First-principles data

DFT-PBE gives substitutional zinc on the nickel site (Zn_Ni) in CuAl2-type Ta2Ni (1 in every 8 substituted) a N(E) within ~0.4 eV of EF of 0.903 states/eV per atom. r²SCAN+rVV10 gives substitutional vanadium on the tungsten site (next to 2 Re and 6 W) in W6Re intermetallic (#12) (dopant: V, 16.7%) a N(E) within ~0.4 eV of EF of 0.482 states/eV per atom. rSCAN predicts that a neutral Ta-on-Ti antisite in Ti2TaNbAl12 (Pmmm) (32-atom cell) has a N(E) within ~0.4 eV of EF of 0.261 states/eV per atom. DFT-PBE gives GaAlNAs (#25) a N(E) within ~0.4 eV of EF of 0.155 states/eV per atom. DFT-PBE gives substitutional fluorine on the nitrogen site (F_N) (next to 3 Ti and 3 Zr) in hafnium zirconium titanium nitride (HfZrTiN3) (#156) (1 in every 12 substituted) a N(E) within ~0.4 eV of EF of 0.378 states/eV per atom. DFT-PBEsol predicts that Au substituting for Ni (next to 3 Cd, 2 Ni and 6 Ti) in TiNiCd (P-62m) (11.1% Au) has a N(E) within ~0.4 eV of EF of 0.898 states/eV per atom. revPBE+D3(BJ) gives barium calcium antimonide (BaCaSb4) (#6) a N(E) within ~0.4 eV of EF of 0.286 states/eV per atom. PW91 predicts that Ag substituting for Ti (site 2 of 2) in WTi4C5 (R-3m) (25% Ag) has a N(E) within ~0.4 eV of EF of 0.444 states/eV per atom. DFT-PBEsol gives substitutional niobium on the molybdenum site (Nb_Mo) in MoAg intermetallic (#11) (1 in every 16 substituted) a N(E) within ~0.4 eV of EF of 0.564 states/eV per atom. DFT-PBEsol predicts that a neutral O vacancy in AuNiO2 (P63/mmc) (32-atom cell) (remark: doubtful) has a N(E) within ~0.4 eV of EF of 0.492 states/eV per atom, a spin polarization near the Fermi level of 22.59 %, a total spin moment per cell of 4.807 Bohr magnetons and a maximum spin magnetic moment on a single atom of 1.093 Bohr magnetons. DFT-r2SCAN predicts that Au2CuSn3 intermetallic (#162) has a N(E) within ~0.4 eV of EF of 0.332 states/eV per atom. DFT-PBEsol gives Th2Zn intermetallic (#140) a N(E) within ~0.4 eV of EF of 1.109 states/eV per atom. rev-vdW-DF2 predicts that substitutional niobium on the platinum site (Nb_Pt) in 1T-platinum diselenide (1 in every 9 substituted) has a N(E) within ~0.4 eV of EF of 0.320 states/eV per atom. DFT (LDA) predicts that substitutional vanadium on the titanium site in titanium tin selenide (TiSnSe4) (#164) (doped at 1 in 4, biaxially strained by +1% in the (0001) plane) has a N(E) within ~0.4 eV of EF of 0.382 states/eV per atom, a spin polarization near the Fermi level of 31.41 %, a total spin moment per cell of 1.298 Bohr magnetons and a maximum spin magnetic moment on a single atom of 1.194 Bohr magnetons. r²SCAN+rVV10 gives tungsten titanium oxide (WTi3O8) (#65) (remark: doubtful) a N(E) within ~0.4 eV of EF of 0.477 states/eV per atom. DFT-PBEsol predicts that Nb substituting for Mo in MoFe2B4 (Immm) (1 in 5) has a N(E) within ~0.4 eV of EF of 0.549 states/eV per atom, a spin polarization near the Fermi level of -49.36 %, a total spin moment per cell of 7.332 Bohr magnetons and a maximum spin magnetic moment on a single atom of 0.742 Bohr magnetons. DFT (LDA) gives substitutional platinum on the cobalt site (Pt_Co) (site 1 of 2) in TaWCo6 intermetallic (#187) (dopant: Pt, 16.7%) a N(E) within ~0.4 eV of EF of 0.869 states/eV per atom, a total spin moment per cell of 0.001 Bohr magnetons and a maximum spin magnetic moment on a single atom of 0.001 Bohr magnetons. DFT-r2SCAN predicts that a neutral tantalum self-interstitial (Ta_i) in TaNbSi2C4 (#156) (simulation box of 32 atoms) has a N(E) within ~0.4 eV of EF of 0.240 states/eV per atom. DFT-PBEsol predicts that a neutral vacant germanium site (Va_Ge) in GeSi3C3Sn (#8) (simulation box of 32 atoms) (remark: doubtful: the average over energy may be far from the value at the Fermi level itself, and can even change the other way) has a N(E) within ~0.4 eV of EF of 0.118 states/eV per atom. DFT-PBEsol predicts that neutral silver on the iridium site (Ag_Ir) (next to 2 Ag, 2 Ir, 4 Mo and 4 W) in W4Mo2Ir3Ag3 intermetallic (#6) (simulation box of 24 atoms) has a N(E) within ~0.4 eV of EF of 0.647 states/eV per atom. DFT-r2SCAN gives Fe2CoNi2 (Cm) (remark: doubtful: the average over energy may be far from the value at the Fermi level itself, and can even change the other way) a N(E) within ~0.4 eV of EF of 0.794 states/eV per atom. DFT-PBEsol predicts that titanium tantalum aluminum carbide (TiTaAlC) (#164) has a N(E) within ~0.4 eV of EF of 0.314 states/eV per atom. WC predicts that a neutral C vacancy in Nb3CN2 (P-6m2) (24-atom cell) has a N(E) within ~0.4 eV of EF of 0.335 states/eV per atom. MS2 predicts that substitutional antimony on the tellurium site (Sb_Te) in platinum telluride (PtTe) (#166) (doped at 1 in 14, biaxially strained by +1% in the (0001) plane) has a N(E) within ~0.4 eV of EF of 0.438 states/eV per atom.